Task: estimate the DFT (PBEsol) result for CsAcSSe in R3m.
Answer: volume 36 Å³/atom

Q: What does r2SCAN+D3(BJ) give for triclinic YAsS$_{4}$ in P$\bar{1}$?
A: The formation energy is -1.1 eV/atom.

Q: What does r2SCAN meta-GGA give for Cl substituting for Se in Rb2Pt3Se4 in Fmmm (6.25% Cl)?
A: The lattice constant a is 6.545 Å, the lattice constant b is 11.36 Å, the lattice constant c is 13.52 Å, the mean distance from the doped site to its 3 nearest neighbours is 2.911 Å and the change in volume per atom is 0.151 %.

Q: What does r2SCAN+rVV10 give for a neutral Pd vacancy (site 3 of 3) in Mg6Pd5Sn in C2/m (24-atom cell)?
A: The density of states within about 0.4 eV of the Fermi level is 0.332 states/eV per atom.